First-principles data

SrSc₂Pt₂ (I4/mmm, No. 139) was studied in r2SCAN meta-GGA, where its first-neighbor distance r(Sc–Pt) equals 2.72 Å and its first-neighbor distance r(Sr–Pt) equals 3.45 Å.